First-principles data

baddeleyite (ZrO$_{2}$), Fe atom occupying a Zr lattice site, charge -1, spin 5/2, about C1 symmetry, nucleus: Fe with 6 O at 1.96 to 2.34 Å, part of the defect and with the most spin | HSE06 hybrid DFT | spin-up minus spin-down electron count in the atom's Voronoi cell: 4.309 electrons | spin-up minus spin-down s occupation in the atom's PAW sphere: 0.013 electrons | net p-electron spin within the atom's projector augmented-wave sphere: 0.024 electrons | d-projected spin magnetization within the atom's PAW sphere: 4.219 electrons